According to r²SCAN+rVV10, RbLi3Sc2Sb2Te2 (R3m) has a ΔEf of -1.09 eV per atom.

At the DFT (r2SCAN) level, the (011) surface of Sc2Fe3Co (Cmcm) shows a surface energy σ of 2.16 J/m^2.